r2SCAN gives Pd5Al3 in Pbam a ratio of the second-greatest to the greatest of the three principal plasma energies of 0.97, a share of sunlight that a flat surface absorbs of 35 %, a transmittance of daylight through a film 10 nm thick of 30 %, a plasmonic quality −ε1/ε2 at 633 nm of 0.55, a reflectance at 633 nm of 63 % and a contrast of the reflectance between polarisations at 633 nm of 10 points. r2SCAN+rVV10, without spin-orbit coupling, at 300 K gives LaY3S6 in P2_1/m a density-of-states mass of the electrons of 0.81 mₑ and a density-of-states mass of the holes of 0.85 mₑ. r2SCAN predicts that Ca2PbSi3O9 in P-1 has a formation energy of -2.98 eV/atom. Measurements on MgO (Fm-3m) find a refractive index of 1.73 (periclase, single crystal, visible). HSE06, on the structure from r2SCAN, of the electrons alone, at long wavelengths gives MgO in Fm-3m a refractive index in HSE06 of 1.724 and a birefringence in HSE06 of 0.000. r2SCAN gives the (01-12) surface of Sc4ZrO in R-3m a surface energy of 1.36 J/m2. r2SCAN predicts that CuV2Te4 in Pm has a density of 6.40 g/cm³, an energy above competing phases of 40 meV/atom, a cohesive energy of 3.62 eV/atom and a states at Fermi level of 0.44 per eV per atom. HSE06 gives K2BaSnTe4 in I-42m a formation energy of -1.10 eV/atom. Boltzmann equation in r2SCAN predicts that Nb3SiN in Cmcm has a share of the lattice thermal conductivity that is tunnelling between modes at 300 K by the Boltzmann equation in r2SCAN of 0.63 % and a mean width of the phonons, as a share of their frequency, at 300 K by the Boltzmann equation in r2SCAN of 0.50 %. derived from AMSET without the carriers' screening of phonons (r2SCAN's bands fitted to HSE06's, with spin-orbit coupling), and from the phonons' Boltzmann equation (r2SCAN+rVV10) gives AgZn2InTe4 in I-42m a peak figure of merit with holes at 300 K for the calculated lattice of 0.074. r2SCAN+rVV10 predicts that BiIn3S6 in P2_1/m has a density of 5.37 g/cm³, an energy above competing phases of 25 meV/atom and a cohesive energy of 3.57 eV/atom. r2SCAN+rVV10 gives a NiIn4Sn4(151) slab in Cmmm (no spin) a surface energy of 0.52 J/m2. r2SCAN predicts that Pu2Si3 in Cmcm has a shear modulus of 60 GPa and a Young's modulus of 146 GPa. Boltzmann equation in r2SCAN+U+rVV10, with Cr's mass set to 96 predicts that CrBr3 in P6_3/mcm (temperature: 300, mass of: Cr, mass: 96.0) (remark: without scattering by spins) has a mean lattice thermal conductivity at 300 K by the Boltzmann equation in r2SCAN+U, with one element's mass changed of 5.51 W/(m K), a lattice thermal conductivity in its best direction at 300 K by the Boltzmann equation in r2SCAN+U, with one element's mass changed of 15.06 W/(m K), a lattice thermal conductivity in its worst direction at 300 K by the Boltzmann equation in r2SCAN+U, with one element's mass changed of 0.74 W/(m K), a ratio of the best direction's lattice thermal conductivity to the worst's at 300 K by the Boltzmann equation in r2SCAN+U, with one element's mass changed of 20.41, a mean lattice thermal conductivity with one isotope of each element at 300 K by the Boltzmann equation in r2SCAN+U, with one element's mass changed of 5.65 W/(m K) and a lattice thermal conductivity along a at 300 K by the Boltzmann equation in r2SCAN+U, with one element's mass changed of 0.74 W/(m K). r2SCAN+rVV10 predicts that NbSeS in P-3m1 has a volume of 21.0 Å³/atom. r2SCAN predicts that NaZnAl in Imma has a net magnetic moment of 0.00 μB/atom. HSE06 predicts that MgZrO3 in R3c has a lattice thermal conductivity along a at 300 K by the Boltzmann equation in HSE06 of 9.89 W/(m K), a lattice thermal conductivity along b at 300 K by the Boltzmann equation in HSE06 of 9.89 W/(m K), a lattice thermal conductivity along c at 300 K by the Boltzmann equation in HSE06 of 11.12 W/(m K), a free path beyond which half of the heat is carried at 300 K by the Boltzmann equation in HSE06 of 47.2 nm, a mean lattice thermal conductivity with one isotope of each element at 300 K by the Boltzmann equation in HSE06 of 10.44 W/(m K) and a share of the heat-carrying phonons' scattering that is by four-phonon collisions at 300 K by the Boltzmann equation in HSE06 of 3.7 %. r2SCAN+rVV10 gives BaGaBi2 in C2/c a shear modulus of 16 GPa and a Young's modulus of 42 GPa. r2SCAN gives AlTi2V2N3 in P6_3/mmc a bulk modulus of 211 GPa. r2SCAN predicts that PtTeO4 in P4_2/m has a bulk modulus of 27 GPa. Eliashberg theory (on r2SCAN's linear response, with PBEsol's spin-orbit correction) gives ScHf2Sn in P4/mmm (spin-orbit: if heavy) a superconducting temperature by isotropic Eliashberg theory in r2SCAN, with any correction for spin-orbit coupling of 2.3 K, a superconducting temperature by anisotropic Eliashberg theory in r2SCAN, with any correction for spin-orbit coupling of 2.7 K, an electron-phonon coupling λ of 0.63, a logarithmic mean energy of the phonons that couple of 11.5 meV, a Sommerfeld coefficient γ in r2SCAN, with any correction for spin-orbit coupling of 18.44 mJ/(mol K²) and a London penetration depth without defects in r2SCAN, with any correction for spin-orbit coupling of 63 nm. derived from Eliashberg theory (on r2SCAN's linear response, with PBEsol's spin-orbit correction) gives Lu2AsTe in R-3m a depairing current density without defects of 0.00 MA/cm². HSE06 gives Li2MgF4 in P4_122 a calculated band gap of 10.19 eV. r2SCAN+DMFT at 600 K with a fixed double counting gives TbMn6Ge6 in P6/mmm (remark: 4f levels left out) a daylight transmittance of a metal's 10 nm film by DMFT of 23 %, a paramagnet's gap in DMFT's optics of 0.0 eV, a weight of the conductivity under 0.5 eV by DMFT, as a share of the bands' of 54 %, an absorption coefficient at 5000 nm by DMFT of 23.0 per μm, a reflectance at 5000 nm by DMFT of 80 % and a solar absorptance of a flat surface by DMFT of 46.4 %. HSE06 gives SrW4O12 in Im-3m a calculated band gap of 0.00 eV. r2SCAN+rVV10 predicts that the (311) surface of Rb2TiTeS2 in Cmcm has a surface energy of 0.33 J/m2. r2SCAN predicts that wurtzite-derived Zn3MoN4 has a lattice thermal conductivity in its best direction at 300 K by the Boltzmann equation in r2SCAN of 35.15 W/(m K). r2SCAN+rVV10 predicts that Ga4SnSe7 in Pc has a lattice thermal conductivity along a at 300 K by the Boltzmann equation in r2SCAN of 0.88 W/(m K), a lattice thermal conductivity along b at 300 K by the Boltzmann equation in r2SCAN of 0.58 W/(m K), a lattice thermal conductivity along c at 300 K by the Boltzmann equation in r2SCAN of 0.70 W/(m K), a free path beyond which half of the heat is carried at 300 K by the Boltzmann equation in r2SCAN of 28.7 nm, a mean lattice thermal conductivity with one isotope of each element at 300 K by the Boltzmann equation in r2SCAN of 0.72 W/(m K) and a share of the heat-carrying phonons' scattering that is by four-phonon collisions at 300 K by the Boltzmann equation in r2SCAN of 19.5 %. r2SCAN predicts that a Sc4TiN5(112) slab in I4/mmm has a surface energy of 1.65 J/m2. Meep, on r2SCAN gives TaMn2Pd9 in P4/mmm a wire-grid extinction ratio at 365 nm of 33.1 dB and a wire-grid transmittance at 365 nm of 68 %. Boltzmann equation in the hybrid HSE06 gives In2VO5 in Pna2_1 a share of the lattice thermal conductivity that is tunnelling between modes at 300 K by the Boltzmann equation in HSE06 of 15.60 % and a mean width of the phonons, as a share of their frequency, at 300 K by the Boltzmann equation in HSE06 of 3.37 %. r2SCAN gives a V3Mn3Si2(02-21) slab in R32 a surface energy of 2.28 J/m2. r2SCAN gives the (100) facet of eulytite (Bi4Si3O12) a surface energy of 1.00 J/m2.